Relaxed structures from a DFT study of an O vacancy near the interface of Al2O3 on In-terminated InP(001)

They can include metastable forms and reference structures, such as a clean host or a free molecule. Learned potentials proposed many of the starting structures, and made any amorphous part.

A periodic cell (Al116H4In112O195P96, charge +1, net moment 1 μB), relaxed in HSE06:
523
Lattice="11.8136 11.8136 0 -11.8136 11.8136 0 0.3338 0.4991 31.6408" pbc="T T T"
In -5.37 17.537 0.03
In -2.851 3.069 0.147
O -3.924 10.803 0.074
O 7.87 10.813 0.11
In -11.294 11.917 0.092
In 0.514 11.957 0.071
In 2.756 3.326 0.249
In -0.383 6.392 0.209
In -2.826 14.884 0.167
In 2.754 15.154 0.24
In -0.318 18.123 0.167
In -5.723 11.822 0.445
In 6.075 11.839 0.44
In -8.846 9.067 0.945
In 8.925 9.218 0.903
In 2.927 9.108 0.996
In -2.899 9.247 0.968
P 4.522 4.754 1.571
P 4.524 16.584 1.552
P -1.536 4.663 1.689
P -4.393 13.581 1.703
P 7.415 13.587 1.704
P -1.518 16.471 1.704
P 1.543 1.709 1.823
P -4.507 7.486 1.774
P 7.325 7.483 1.787
P 1.547 13.536 1.817
P 1.376 19.235 1.828
P 1.35 7.44 1.858
P -1.168 10.789 1.88
P 10.639 10.763 1.865
P -7.265 10.62 2.033
P 4.547 10.639 2.049
In 5.902 15.093 3.14
In 0.009 3.204 3.178
In 3.057 6.078 3.223
In -2.844 12.132 3.228
In 8.971 12.12 3.206
In 0.013 15.017 3.191
In -5.913 15.079 3.151
In 3.061 17.896 3.221
In -2.975 6.091 3.262
In 0.048 9.127 3.344
In -2.958 17.906 3.269
In 0.059 20.921 3.313
In -5.842 8.99 3.379
In 5.978 8.991 3.372
In -8.839 12.138 3.381
In 2.976 12.155 3.387
P -1.445 1.783 4.742
P -4.437 4.642 4.743
P 1.537 4.628 4.684
P -1.461 7.589 4.718
P -4.316 10.574 4.69
P 7.501 10.575 4.685
P -7.279 13.588 4.742
P 4.538 13.605 4.74
P 1.546 16.443 4.688
P -4.431 16.452 4.741
P -1.443 19.4 4.717
P -7.394 7.586 4.789
P 4.419 7.59 4.782
P -10.261 10.562 4.793
P 1.556 10.578 4.804
P -1.439 13.6 4.758
In 0.029 0.258 6.189
In -2.93 3.205 6.228
In 3.001 3.193 6.211
In -5.871 6.129 6.235
In 0.068 6.13 6.167
In 5.942 6.128 6.226
In -2.892 9.093 6.209
In 8.928 9.093 6.199
In -5.818 12.044 6.178
In 5.998 12.048 6.168
In 0.03 12.075 6.206
In -2.931 15.024 6.237
In 3.005 15.012 6.219
In 0.075 17.943 6.172
In -8.812 9.103 6.276
In 3.005 9.104 6.274
P 1.523 1.713 7.677
P -1.421 4.679 7.672
P 4.465 4.662 7.699
P -4.387 7.63 7.681
P 1.51 7.608 7.691
P 7.429 7.63 7.671
P -7.305 10.592 7.688
P -1.428 10.577 7.681
P 4.512 10.596 7.683
P 10.387 10.578 7.675
P -4.379 13.516 7.701
P 1.528 13.531 7.685
P 7.435 13.517 7.697
P -1.418 16.494 7.677
P 4.468 16.477 7.708
P 1.512 19.421 7.698
In -2.893 6.159 9.146
In -2.894 17.975 9.145
In 0.045 3.191 9.151
In 2.996 6.141 9.162
In -5.855 9.1 9.17
In 0.036 9.095 9.157
In 5.962 9.101 9.162
In -2.897 12.043 9.17
In 8.918 12.043 9.164
In -8.811 12.055 9.154
In 3.007 12.054 9.156
In -5.862 15.003 9.162
In 0.046 15.007 9.158
In 5.956 15.001 9.164
In 2.997 17.955 9.17
In 0.034 20.911 9.155
P -1.416 1.706 10.638
P -4.37 4.683 10.62
P 1.503 4.685 10.633
P -7.323 7.601 10.639
P -1.422 7.616 10.647
P 4.49 7.602 10.631
P -4.374 10.566 10.645
P 1.507 10.582 10.624
P 7.441 10.567 10.64
P -7.344 13.537 10.635
P -1.415 13.519 10.641
P 4.473 13.535 10.637
P -4.372 16.497 10.618
P 1.505 16.499 10.64
P -1.423 19.431 10.646
P 1.504 22.397 10.624
In -2.884 3.214 12.084
In 2.981 3.209 12.085
In 0.044 6.145 12.145
In 5.982 6.146 12.128
In -2.908 9.077 12.114
In 2.965 9.064 12.055
In 8.904 9.079 12.112
In 0.044 12.041 12.144
In 11.854 12.043 12.144
In -5.837 12.078 12.092
In 5.98 12.076 12.093
In -2.886 15.028 12.083
In 2.985 15.021 12.087
In 0.043 17.961 12.145
In 5.985 17.958 12.132
In 2.961 20.879 12.055
P -7.358 10.548 13.465
P 4.461 10.546 13.467
P 1.495 1.778 13.584
P -1.42 4.649 13.621
P 4.478 4.654 13.571
P -4.324 7.584 13.637
P 1.516 7.64 13.619
P 7.486 7.586 13.633
P -1.466 10.553 13.608
P 10.344 10.555 13.606
P -4.36 13.579 13.556
P 1.501 13.587 13.585
P 7.455 13.579 13.557
P -1.422 16.463 13.618
P 4.482 16.465 13.574
P 1.515 19.454 13.62
In -5.842 9.164 14.948
In -8.789 12.058 14.903
In 3.033 12.058 14.907
In 2.997 6.112 15.036
In 5.976 9.166 14.955
In -2.914 12.099 15.048
In 2.999 17.925 15.035
In -0.047 9.038 15.107
In 8.901 12.102 15.051
In -5.877 14.99 15.057
In 0.024 15.012 15.15
In 5.941 14.988 15.062
In -0.051 20.852 15.104
In 0.02 3.196 15.158
In -2.861 6.078 15.161
In -2.868 17.89 15.155
P 4.601 7.579 16.431
P 1.41 10.74 16.373
P -7.181 13.286 16.442
P 4.6 19.395 16.431
P 1.399 22.558 16.37
P -4.558 10.764 16.452
P 7.261 10.767 16.458
P 4.64 13.284 16.45
P 1.557 4.692 16.586
P -1.427 13.471 16.624
P 10.384 13.468 16.634
P -4.396 16.392 16.623
P 7.423 16.393 16.629
P 1.558 16.505 16.582
P -1.324 7.456 16.727
P -1.331 19.268 16.718
In 2.958 9.103 17.44
In 2.946 20.917 17.429
In -3.029 9.104 17.516
In 8.791 9.108 17.523
In -8.781 14.738 17.655
In 3.039 14.744 17.652
In -5.507 6.428 17.958
In 6.304 6.423 17.961
In 0.303 12.272 18.138
In -3.003 14.789 18.139
In 0.295 0.447 18.155
In 8.81 14.788 18.152
O 1.468 19.754 18.347
In 0.466 6.154 18.45
O 1.492 7.933 18.372
In -5.791 12.152 18.442
In 0.448 17.972 18.434
In 6.034 12.148 18.457
O -4.524 8.089 18.612
O 7.278 8.096 18.591
O 1.485 2.023 18.777
O 1.493 13.842 18.776
O -4.078 13.214 19.133
O 7.733 13.222 19.157
O -7.408 15.106 19.165
O 4.412 15.117 19.166
H -2.243 4.018 19.299
O -9.139 10.114 19.294
O 2.694 10.114 19.311
O -3.208 10.225 19.33
O 8.602 10.216 19.343
H -2.246 15.83 19.292
O 3.341 5.96 19.686
Al 1.318 8.988 19.749
O 3.336 17.784 19.671
Al 1.29 20.801 19.73
O -6.192 10.237 19.812
O 5.625 10.239 19.82
O -7.513 12.469 19.755
O 4.317 12.479 19.775
O 0.666 4.579 19.906
Al -4.691 9.284 19.915
Al 7.121 9.274 19.913
O 0.649 16.401 19.89
Al 4.56 4.794 20.008
O -0.378 9.338 20.015
O -0.317 11.78 20.048
Al 4.554 16.622 20.004
O -5.784 17.616 19.962
O 6.031 17.621 19.962
O -0.408 21.157 20.001
O 11.484 11.787 20.069
Al 1.091 2.903 20.239
Al 1.092 14.732 20.231
Al -1.733 10.624 20.297
Al 10.065 10.641 20.315
Al -7.858 10.819 20.314
Al 3.969 10.827 20.331
O -0.14 6.915 20.622
O -0.144 18.744 20.607
Al -7.474 14.013 20.746
Al 4.352 14.042 20.747
Al -3.893 13.222 20.939
O -0.433 2.453 21.021
Al 7.919 13.241 20.967
O -0.432 14.266 21.007
O 2.23 8.304 21.116
O -5.606 13.964 21.133
Al 3.02 18.595 21.142
O 2.213 20.117 21.087
O 2.564 2.902 21.229
Al 3.04 6.778 21.154
O 6.217 14.014 21.157
O 2.563 14.745 21.224
O -2.321 12.245 21.305
O 9.479 12.259 21.33
Al 0.396 5.472 21.391
O -4.723 8.218 21.404
O 7.116 8.205 21.378
Al 0.379 17.297 21.374
Al -5.686 6.694 21.525
Al 6.158 6.685 21.533
Al -0.878 8.309 21.49
O -2.295 9.476 21.541
Al -0.889 20.138 21.488
O -7.098 15.799 21.598
O 4.709 15.838 21.603
O -2.291 21.337 21.592
Al -0.46 12.581 21.739
O -3.324 14.846 21.704
O 8.492 14.878 21.724
Al 11.333 12.585 21.772
O -8.674 10.622 21.971
O 3.134 10.639 22.002
Al -1.591 3.237 22.146
O 2.06 5.618 22.14
O 4.497 6.884 22.146
O -4.535 11.945 22.135
Al -1.596 15.05 22.132
Al -5.17 15.45 22.141
O 2.04 17.44 22.126
O 4.474 18.704 22.131
O 7.26 11.974 22.156
Al 6.667 15.507 22.159
O 4.239 12.993 22.345
O -0.94 4.873 22.399
O -7.576 12.936 22.354
O -0.946 16.687 22.389
O -10.619 12.689 22.545
O 1.201 12.717 22.531
Al 3.03 4.046 22.589
Al -3.401 8.561 22.644
Al 2.108 9.238 22.635
Al 3.024 15.894 22.586
O -4.942 17.22 22.553
O 6.87 17.294 22.591
O -1.997 19.186 22.629
Al 2.109 21.052 22.601
O -1.975 7.39 22.687
Al 8.425 8.552 22.671
O 0.29 9.018 22.69
O 0.294 20.849 22.677
Al -5.899 12.844 22.804
Al 5.91 12.9 22.822
Al -2.884 11.548 22.978
Al 8.904 11.518 23.009
Al -9.01 12.094 23.004
Al 2.818 12.148 22.971
O -0.991 11.448 23.154
O 10.797 11.452 23.186
O -0.886 2.305 23.475
O -0.88 14.137 23.47
O -5.371 14.428 23.584
O 6.438 14.506 23.61
Al -1.619 17.82 23.64
Al -1.605 5.986 23.663
O 1.588 3.672 23.762
O 2.846 8.087 23.793
O -3.282 10 23.794
O 8.491 9.969 23.845
O 1.592 15.521 23.771
O 2.839 19.917 23.77
O 4.096 4.735 23.875
Al 0.968 13.846 23.941
O 4.119 16.578 23.887
Al 0.973 2 23.952
Al 3.777 6.545 23.962
O 7.553 7.689 24.02
Al -0.117 10.195 23.963
Al 3.8 18.396 23.988
Al -0.095 22.027 23.96
O -4.104 7.777 24.157
O -3.015 12.922 24.151
O 8.775 12.919 24.168
Al -4.622 17.807 24.24
O 1.738 22.153 24.203
Al -4.652 6.098 24.296
O 1.688 10.283 24.268
O -2.946 5.2 24.462
O -9.076 13.017 24.549
O 2.736 12.991 24.544
O -2.932 16.994 24.451
O -0.097 6.263 24.602
O -5.661 12.151 24.606
O 6.092 12.244 24.594
O -0.15 18.163 24.587
Al -4.526 13.506 24.799
Al 7.275 13.537 24.812
Al 1.143 16.922 24.848
O 5.321 18.826 24.787
Al 1.181 5.018 24.877
O 5.252 6.813 24.888
Al -1.579 13.482 25.11
Al 10.229 13.467 25.125
Al -3.01 8.901 25.179
Al 2.344 20.799 25.217
Al 2.355 8.947 25.254
Al 8.128 8.949 25.282
O 0.198 1.412 25.422
O 2.575 5.927 25.407
O -1.054 9.551 25.354
O 0.199 13.233 25.409
Al 5.012 16.23 25.354
Al -6.84 16.417 25.41
O -5.09 16.567 25.418
O 6.714 16.615 25.426
O 2.566 17.791 25.371
O -0.858 21.378 25.406
O 6.312 9.556 25.588
O -2.196 7.43 25.79
O -2.413 19.401 25.752
Al -3.359 4.137 25.902
Al -0.37 7.564 25.916
Al -3.366 15.942 25.912
Al -0.499 19.574 25.861
O -1.649 3.338 26.009
O -1.663 15.138 26.001
Al -6.458 8.23 26.069
Al 5.367 8.151 26.065
Al 6.046 11.235 26.064
Al -5.789 11.266 26.141
Al 3.641 13.146 26.061
Al -8.193 13.252 26.07
O 4.582 14.697 26.126
O -4.044 14.299 26.236
O 7.773 14.323 26.244
O -7.276 14.817 26.15
O 3.684 20.63 26.327
O 1.182 8.314 26.383
O 3.676 8.726 26.374
O 1.004 16.102 26.43
O 1.207 20.13 26.358
O 1.034 4.238 26.474
O -2.142 12.293 26.504
O 9.681 12.287 26.506
O -3.315 9.688 26.756
O 4.528 11.774 26.756
O -7.285 11.888 26.77
O 8.551 9.727 26.883
Al 10.23 10.523 26.881
Al -1.602 10.571 26.91
O 4.474 17.097 26.935
Al 0.705 0.98 27.011
O 4.466 5.345 27.049
Al 0.711 12.778 26.988
Al 2.588 16.905 27.112
Al 2.591 5.08 27.167
O -5.272 7.475 27.176
O 0.2 11.154 27.2
Al -0.423 15.407 27.236
O -0.752 18.353 27.195
Al -2.516 18.46 27.236
O 0.211 22.99 27.244
Al -0.425 3.599 27.274
O -0.664 6.402 27.275
Al -2.417 6.553 27.3
O 6.526 7.464 27.264
O 2.351 13.22 27.307
O -9.474 13.274 27.324
O 6.895 12.095 27.408
O -3.21 16.869 27.446
O -3.216 5.028 27.463
O -4.905 12.098 27.455
Al -3.427 13.137 27.606
Al 8.383 13.107 27.609
Al 2.544 19.904 27.709
Al 2.59 8.084 27.779
Al 4.768 15.437 27.877
Al -7.034 15.479 27.916
O -0.305 13.804 28.034
O -0.322 1.99 28.06
O 1.923 6.43 28.138
Al -4.206 8.83 28.142
O 1.9 18.24 28.09
Al 5.528 18.126 28.191
Al 5.531 6.343 28.298
Al 7.641 8.867 28.25
O 3.036 15.602 28.33
O 3.043 3.804 28.402
O -1.073 9.47 28.404
O -5.806 9.671 28.424
O 4.137 19.344 28.435
O -1.026 21.237 28.41
Al 5.358 12.159 28.544
O -2.98 7.486 28.607
O 4.14 7.568 28.567
O 6.082 9.699 28.643
Al -6.473 12.209 28.564
O 4.847 13.879 28.63
O 6.104 16.442 28.619
Al 0.249 17.949 28.552
Al 0.308 6.095 28.681
O -6.955 13.917 28.66
O -5.684 16.458 28.667
O -2.994 19.292 28.657
O 1.961 9.528 28.844
Al 0.375 10.372 28.755
O -3.298 14.51 28.767
O 8.482 14.484 28.779
O -0.15 16.243 28.812
O 1.978 21.338 28.827
Al 0.381 22.177 28.77
O -0.137 4.4 28.874
Al 3.032 13.727 28.934
Al -3.959 16.092 28.93
Al 7.818 16.056 28.925
O -2.614 12.146 29.041
Al -8.785 13.756 28.955
O 9.19 12.137 29.055
O 3.658 11.941 29.336
O -8.159 11.963 29.334
Al 10.651 13.023 29.441
Al -1.159 13.05 29.423
Al -6.671 8.561 29.462
Al 5.167 8.574 29.59
O -3.438 9.554 29.638
Al -1.875 8.443 29.654
Al -1.82 20.215 29.671
O -0.358 7.15 29.835
O 8.467 9.549 29.75
O -0.35 18.924 29.808
O -5.713 7.116 29.856
Al -8.811 10.507 29.938
O -0.027 11.717 29.879
O -0.034 23.509 29.913
O 6.098 7.106 29.96
Al 2.991 10.504 29.968
Al -3.798 11.216 29.965
Al 8.017 11.208 29.994
O -5.411 11.989 30.032
O 6.423 12.035 30.03
O 1.71 13.965 30.132
O 1.707 2.125 30.161
Al 0.552 3.466 30.233
Al 0.557 15.316 30.179
O -3.744 4.845 30.618
O -7.641 9.37 30.637
O -3.711 16.655 30.64
O -0.939 2.478 30.747
O 4.14 9.382 30.715
O -0.923 14.315 30.722
H 4.241 14.88 30.831
H -7.56 14.834 30.875
O 1.281 4.727 31.214
O 1.272 16.557 31.199
O -1.527 8.495 31.398
O -9.696 10.816 31.413
O 2.086 10.836 31.426
O -1.454 20.254 31.422
In -5.068 6.252 31.61
